compound  symmetry  measured  functional  remark  result
orthorhombic Al3BP3Sb  Pmm2  -  r2SCAN meta-GGA  -  density 3.167 g/cm³; mean distance to the nearest neighbour 2.319 Å; lattice constant a 3.786 Å; lattice constant b 3.817 Å; lattice constant c 22.23 Å; mean distance from the Sb site to its 4 nearest neighbours 2.508 Å
Ag2Pd2SnSb  P4mm  -  r2SCAN meta-GGA  -  density 9.813 g/cm³; mean distance to the nearest neighbour 2.737 Å; lattice constant a 3.975 Å; lattice constant c 7.166 Å; mean distance from the Pd site to its 9 nearest neighbours 2.842 Å
MgHf2Pt2  Immm  -  r2SCAN meta-GGA  -  density 13.75 g/cm³; mean distance to the nearest neighbour 2.669 Å; lattice constant a 4.357 Å; lattice constant b 5.546 Å; mean distance from the Hf site to its 11 nearest neighbours 3.012 Å
Fe6BSiGe  P-6  -  r2SCAN meta-GGA  -  density 7.464 g/cm³; mean distance to the nearest neighbour 2.254 Å; lattice constant a 6.219 Å; lattice constant c 2.967 Å; mean distance from Ge to its 9 nearest neighbours 2.481 Å; mean distance from Si to its 9 nearest neighbours 2.394 Å
trigonal CdCl6CsY  P312  -  r2SCAN meta-GGA  -  density 2.843 g/cm³; mean distance to the nearest neighbour 2.741 Å; lattice constant a 6.895 Å; lattice constant c 7.760 Å; mean distance from the Cl site to its 2 nearest neighbours 2.648 Å
trigonal Al2Au2MgSr  P-3m1  -  r2SCAN meta-GGA  -  density 7.141 g/cm³; mean distance to the nearest neighbour 2.785 Å; lattice constant a 4.459 Å; lattice constant c 7.560 Å; mean distance from the Al site to its 7 nearest neighbours 2.759 Å
tetragonal CCdScY2  P4/mmm  -  r2SCAN meta-GGA  -  density 5.183 g/cm³; mean distance to the nearest neighbour 2.561 Å; lattice constant a 4.988 Å; lattice constant c 4.470 Å; mean distance from the Cd site to its 12 nearest neighbours 3.408 Å
Al6AsN5  P31m  -  r2SCAN meta-GGA  -  density 3.567 g/cm³; mean distance to the nearest neighbour 1.937 Å; lattice constant a 5.637 Å; lattice constant c 5.191 Å; mean distance from N to its 4 nearest neighbours 1.922 Å; mean distance from As to its 4 nearest neighbours 2.360 Å
orthorhombic N2VZr  Pmma  -  r2SCAN meta-GGA  -  density 6.671 g/cm³; mean distance to the nearest neighbour 2.192 Å; lattice constant a 5.361 Å; lattice constant b 3.022 Å; lattice constant c 5.228 Å; mean distance from the V site to its 6 nearest neighbours 2.200 Å
rhombohedral ordered Hg0.4Mg0.6S0.8Se0.2  R3m  -  r2SCAN meta-GGA  -  density 4.583 g/cm³; mean distance to the nearest neighbour 2.501 Å; lattice constant a 4.123 Å; lattice constant c 50.31 Å; mean distance from the Mg site to its 4 nearest neighbours 2.488 Å
monoclinic ordered K0.5Na0.5InI0.5Br1.5  Pm  -  HSE06 hybrid DFT  -  density 3.720 g/cm³; mean distance to the nearest neighbour 3.227 Å; lattice constant a 8.120 Å; lattice constant b 4.644 Å; lattice constant c 8.270 Å; β of the conventional cell 109.6 °
tetragonal iron diphosphide  I4/mcm  FeP2 (Pnnm): density = 5.12 g/cm³ (X-ray)  DFT (PBEsol)  -  density 5.639 g/cm³; mean distance to the nearest neighbour 2.297 Å; lattice constant a 5.236 Å; lattice constant c 5.061 Å; mean distance from the P site to its 15 nearest neighbours 2.714 Å
Pt2Mo-type MoNi2  -  -  r2SCAN meta-GGA  -  density 9.828 g/cm³; mean distance to the nearest neighbour 2.524 Å; lattice constant a 2.592 Å; lattice constant b 3.642 Å; lattice constant c 7.637 Å; mean distance from the Ni site to its 12 nearest neighbours 2.569 Å
trigonal CrSe2Ti  P-31m  -  DFT (PBEsol)  doubtful  density 6.383 g/cm³; mean distance to the nearest neighbour 2.560 Å; lattice constant a 6.021 Å; lattice constant c 6.409 Å; mean distance from Ti to its 6 nearest neighbours 2.572 Å; mean distance from Cr to its 6 nearest neighbours 2.564 Å
Fe6Co3Si2Ge  C2/m  -  r2SCAN meta-GGA  -  density 7.644 g/cm³; mean distance to the nearest neighbour 2.483 Å; lattice constant a 8.982 Å; lattice constant b 4.983 Å; lattice constant c 6.227 Å; β of the conventional cell 92.98 °
AgAsCO  P21/m  -  r2SCAN+D3(BJ)  -  density 4.287 g/cm³; mean distance to the nearest neighbour 1.668 Å; lattice constant a 4.603 Å; lattice constant b 5.788 Å; β of the conventional cell 100.5 °; mean distance from the As site to its first shell of neighbours 1.803 Å
KLiZrF6  P312  -  r2SCAN meta-GGA  -  density 2.907 g/cm³; mean distance to the nearest neighbour 2.091 Å; lattice constant a 5.379 Å; lattice constant c 5.726 Å; mean distance from the K site to its 6 nearest neighbours 2.670 Å
triclinic BrCl2Cu2HgI  P1  -  HSE06 hybrid DFT  -  density 5.030 g/cm³; mean distance to the nearest neighbour 2.440 Å; lattice constant a 5.895 Å; lattice constant b 5.946 Å; lattice constant c 6.867 Å; mean distance from Br to its 3 nearest neighbours 2.560 Å
orthorhombic AgBa2Cd3Ge4  C222  -  r2SCAN meta-GGA  -  density 6.846 g/cm³; mean distance to the nearest neighbour 2.838 Å; lattice constant a 6.607 Å; lattice constant b 11.24 Å; lattice constant c 6.601 Å; mean distance from the Ag site to its 4 nearest neighbours 2.769 Å
cubic GaMgRh2  Fm-3m  -  r2SCAN meta-GGA  -  density 8.973 g/cm³; mean distance to the nearest neighbour 2.622 Å; lattice constant a 6.055 Å; mean distance from the Ga site to its 8 nearest neighbours 2.622 Å
monoclinic AlAsGa2S2Se  Cm  -  HSE06 hybrid DFT  -  density 3.927 g/cm³; mean distance to the nearest neighbour 2.336 Å; lattice constant a 13.01 Å; lattice constant b 3.792 Å; lattice constant c 6.694 Å; β of the conventional cell 100.0 °
BaCaMo2N2  P-4m2  -  r2SCAN meta-GGA  -  density 5.770 g/cm³; mean distance to the nearest neighbour 2.252 Å; lattice constant a 3.940 Å; lattice constant c 7.367 Å; mean distance from the Mo site to its 2 nearest neighbours 2.028 Å
hexagonal MgSn5  P-62m  -  DFT (PBEsol)  -  density 6.752 g/cm³; mean distance to the nearest neighbour 3.248 Å; lattice constant a 5.686 Å; lattice constant c 5.427 Å; mean distance from the Sn site to its 12 nearest neighbours 3.299 Å
LaAu2ZnSi  I-4m2  -  r2SCAN meta-GGA  -  density 10.23 g/cm³; mean distance to the nearest neighbour 2.705 Å; lattice constant a 4.395 Å; lattice constant c 10.53 Å; mean distance from the Si site to its 4 nearest neighbours 2.531 Å